* LiFe2Ir4Ga (P4/mmm): r2SCAN meta-GGA maximum atomic magnetic moment μ_max 3.45 μ_B, μ0M 0.96 T, magnitude of the spin polarisation P at the Fermi energy 48 %, FM stabilisation energy against the most favourable competing order 12 meV per magnetic atom